Computed values

When LiLuF4 (I41/a) is measured, the band gap is 10.4 eV (scheelite, single crystal). With HISS+SOC, we obtain for tetragonal LiLuF₄ a calculated band gap of 11.1 eV. With HSE12s, we obtain for trigonal scandium aluminum nitride ScAl₃N₄ (P3m1) a calculated widest gap near the Fermi level of 4.221 eV and a calculated gap between filled and empty levels of 4.221 eV. With DFT-HSE06, we obtain for orthorhombic LiCN (Pnma) a calculated widest gap near the Fermi level of 7.420 eV and a calculated gap between filled and empty levels of 7.420 eV. With MACE-MPA-0 (machine-learned potential), we obtain for monoclinic Mn-Co-Pd-Ni compound MnCoPd₂Ni₆ (C2) a transverse speed of sound in a polycrystal of 2.928 km/s and an elastic Debye temperature of 423.3 K. Calculations on the neutral B interstitial (Bᵢ) in trigonal tantalum niobium carbide Ta₅NbC₆ (P3̄m1) (supercell size: 48 atoms, reference: pure elements) with r2SCAN+SOC (remark: doubtful: it includes the strain energy of another functional's geometry) yield a formation energy of 3.6 eV. With PET-MAD-S 1.6 (machine-learned potential), we obtain for monoclinic Y-Au-Ga compound Y₃Au₄Ga₂ (C2/m) a volume of 21 Å³/atom. Calculations on the (001) surface of MgSnSi2O6 (C2/c) (10.3 Å film) with DFT-r2SCAN yield an ionization potential of 6.0 eV. Calculations on monoclinic Fe-Pt-Ni compound Fe₂Pt₂Ni₃ (100) (C2/m) (slab thickness = 8.1 Å) with DFT-PBEsol yield a density of states within about 0.2 eV of the Fermi level of 1.046 states/eV per atom, a spin polarisation near the Fermi level of -58.94 % and a largest spin moment on one atom of 3.019 μB. With HSE06+D3(BJ), we obtain for a neutral Se antisite on the Pt site (SePt) (site 2 of 2) in trigonal tin platinum selenide SnPt₄Se₁₀ (P3̄m1) (supercell size: 45 atoms, reference: pure elements) (remark: doubtful: it includes the strain energy of another functional's geometry) a formation energy of 2.1 eV. With DFT-r2SCAN, we obtain for orthorhombic Fe-Co-Ni-Pt compound Fe₆Co₆NiPt (Amm2) a mean distance from Pt to its 12 nearest neighbours of 2.583 Å. With DFT-HSE06, we obtain for a Cd atom occupying a Cu lattice site (CdCu) in infinite-layer CaCuO₂ (1 in every 8 substituted) a density of states within about 0.4 eV of the Fermi level of 0.120 states/eV per atom. Calculations on tetragonal Zr-Ti-Ir compound Zr₅TiIr₂ (P4̄m2) with DFT-PBEsol yield a volume of 19 Å³/atom. With DFT (LDA), we obtain for a (101) slab of Rh-Au-In compound RhAuIn₄ (slab thickness ca. 7 Å, Miller indices {111} in the underlying cubic lattice, Al substitution at the outermost In positions) a work function of 4.2 eV. With r2SCAN+rVV10, we obtain for Na substituting for Sc in ScTe (P63/mmc) (1 in 16) a density of states within about 0.4 eV of the Fermi level of 0.587 states/eV per atom. Calculations on cubic cesium barium iridium hydride CsBaIrH₆ (F4̄3m) with MACE-MPA-0 (machine-learned potential) yield a volume of 17 Å³/atom. With DFT-HSE06, we obtain for a neutral Eu interstitial in EuPO4 (P21/c) (24-atom cell, from the pure elements) (remark: doubtful: it includes the strain energy of another functional's geometry) a formation energy of 0.4 eV.